{"compound": "RhCu3(100) slab", "space_group": "I4/mmm", "system": "3.7 Å thick film", "method": "DFT (PBEsol)", "surface energy γ [J m⁻²]": 2.03}
{"compound": "BaSrSeTe(11-20) slab", "space_group": "R3m", "system": "4.6 Å thick film", "method": "DFT (r2SCAN)", "surface energy γ [J m⁻²]": 0.52}
{"compound": "Y2Pt6Si(001) slab", "space_group": "C2/m", "system": "11.7 Å thick film", "method": "PET-MAD-S 1.6 (machine-learned potential)", "surface energy γ [J m⁻²]": 0.98}
{"compound": "BaY2Ag3", "space_group": "P4/mmm", "system": "(110) surface, 5.2 Å film", "method": "DFT (r2SCAN)", "surface energy γ [J m⁻²]": 0.80}
{"compound": "BaSiF6", "space_group": "R-3m", "system": "(11-20) surface, 10.8 Å film", "method": "hybrid DFT (HSE06)", "surface energy γ [J m⁻²]": 0.26}
{"compound": "Ca6S5(010) slab", "space_group": "C2/m", "system": "17.9 Å thick film", "method": "DFT (PBEsol)", "surface energy γ [J m⁻²]": 0.96}
{"compound": "YRh2Zn2", "space_group": "P4/mbm", "system": "(100) surface, 10.8 Å film", "method": "MACE-MPA-0 (machine-learned potential)", "surface energy γ [J m⁻²]": 1.43}
{"compound": "Ti2PdCu2", "space_group": "P4/nmm", "system": "(110) surface, 4.5 Å film", "method": "hybrid DFT (HSE06)", "remark": "doubtful: it includes the strain energy of another functional's geometry", "surface energy γ [J m⁻²]": 1.78}